At the GAM level, C10H18Br2N4O2Sn (P-1) (remark: doubtful: it includes the strain energy of another functional's geometry) shows an enthalpy of formation of -0.3 eV/atom.
At the r2SCAN meta-GGA level, ZnCo4Si3 (R3) shows an enthalpy of formation of -0.4 eV/atom.